Computed values

Crystal	Symmetry	Method	Remark	Formation energy referenced to the P21/m phases of LaAlSe₂ and LaAlS₂ [meV/atom]
La2Al2Se3S	Pm	PBEsol	doubtful: the cell and its end members may not have kept one structure	11.40